DFT results

## CuNb$_8$ [I4/mmm]
PBEsol results
bulk modulus K: 182 GPa

## WSnCu$_6$Se$_8$ [F$\bar{4}$3m]
PET-MAD-S 1.6 (machine-learned potential) results
bulk modulus K: 52 GPa

## ordered Sn$_{0.75}$Ge$_{0.25}$S$_2$ [C2]
LDA results
remark: doubtful: it relaxed to a cell whose proportions differ from the given one's by over 8%
bulk modulus K: 24 GPa

## Sc$_4$NS$_3$ [Cmmm]
PBEsol results
bulk modulus K: 123 GPa

## Ni$_2$CuMo [I4/mmm]
PET-OMat-S (machine-learned potential) results
bulk modulus K: 204 GPa

## SrIrRh [Imma]
HSE06 results
bulk modulus K: 139 GPa

## ordered Si$_{0.5}$Ge$_{0.125}$Sn$_{0.375}$ [Cmm2]
GFN1-xTB (tight binding) results
remark: doubtful: this method may have relaxed the cell to another structure than the given one
bulk modulus K: 68 GPa

## Ru$_2$Cr [I4/mmm]
PBEsol results
bulk modulus K: 315 GPa

## Zr8MgAl [P4/m]
PBEsol results
bulk modulus K: 91 GPa

## ordered ZrSi$_{0.25}$Ge$_{0.75}$ [Pm]
PET-MAD-S 1.6 (machine-learned potential) results
bulk modulus K: 116 GPa

## Pd$_2$Nb$_5$Zr$_3$ [Amm2]
PET-MAD-S 1.6 (machine-learned potential) results
bulk modulus K: 117 GPa

## TiTa$_4$VC$_6$ [P$\bar{3}$m1]
PBEsol results
bulk modulus K: 323 GPa

## Al$_4$InP$_2$As$_3$ [R3m]
PBEsol results
bulk modulus K: 73 GPa

## PtIr$_4$Ti [F$\bar{4}$3m]
PBEsol results
bulk modulus K: 286 GPa

## NbInF$_6$ [Fm$\bar{3}$m]
PBEsol results
bulk modulus K: 16 GPa

## InSc$_4$YN$_6$ [P3m1]
PBEsol results
bulk modulus K: 199 GPa